DFT results

compound & space group & method & remark & ΔE_f [eV atom⁻¹] & experiment \\
\hline
Ga2PdPtSc2 & P-6m2, no. 187 & r²SCAN & - & -1.02 & - \\
C3Pb7Si2 & P3m1, no. 156 & PBEsol & - & 0.75 & - \\
Al2Ti2O7 & Fd-3m & r²SCAN & - & -2.82 & - \\
InSnTi6 & Pmm2, no. 25 & MS2 & doubtful: it includes the strain energy of another functional's geometry & -0.27 & - \\
ErIn5Rh & P4/mmm, no. 123 & MACE-MPA-0 (machine-learned potential) & - & -0.41 & - \\
AlIr4Ta3 & P4/mmm, no. 123 & SOGGA & - & -0.70 & - \\
CdCu2Sb2Sr & P-3m1, no. 164 & PET-MAD-S 1.6 (machine-learned potential) & - & -0.36 & - \\
AgNbO6W & P-42_1m, no. 113 & PBEsol & - & -2.04 & - \\
SeSn3Te2 & Immm, no. 71 & AM05 & - & -0.34 & - \\
trimanganese silicide & Pm-3n, no. 223 & HSE06 & doubtful & 0.07 & Mn3Si (cubic, Fm-3m): formation enthalpy -110.5 kJ/mol (298 K) \\
B2FeIrLu & I-4m2, no. 119 & LDA & - & -0.63 & - \\
BaPb3O4 & Cmmm & MACE-MPA-0 (machine-learned potential) & - & -1.45 & - \\
As4HfNbTi4Zr2 & Amm2, no. 38 & HSE06 & doubtful: it includes the strain energy of another functional's geometry & -1.02 & - \\
HgPb3Te4 & P4/mmm, no. 123 & LDA & - & -0.26 & - \\
W5Ag3 & Cmm2 & optB86b-vdW & doubtful: it includes the strain energy of another functional's geometry & 0.34 & - \\
Ag2CdBr2I2 & P1 & PBEsol & - & -0.58 & - \\